Computed values

crystal; system; theory; remark; Zr 3d5/2 core-level binding energy (CLBE, from the surface's pre-adsorption vacuum level, aligned to one measured peak) [eV]
ZrO₂(1̄11) (monoclinic, clean surface); "surface Zr atom (bonded to 6 O, and to N of the adsorbate; 1.0 Å below the adsorbate-free surface's top heavy atom; one of 3 alike) beside the adsorbed product of the step Hf(NEtMe)4 → Hf(NEtMe)3* + NEtMe*, coverage 0.75 per nm²"; r2SCAN ΔSCF on r2SCAN+rVV10 geometries; "its lab check passed, but had no case like this; its calibration, in a metal, may not carry over; the product may have lower forms; less sure for a transition metal in a compound"; 186.65